Simulation summary

formula, symmetry, case, theory, shortest hydrogen-silicon distance [Å], shortest hydrogen-tantalum distance [Å], distance between the H atom and the closest Si site of the perfect lattice [Å], site-to-site distance d for the H jump [Å]
tantalum disilicide (TaSi2), P6222, "hydrogen diffusing interstitially, at the highest saddle for diffusion in three dimensions, H next to 3 Si and 1 Ta", DFT (r2SCAN), 1.71, 1.81, 1.55, 1.13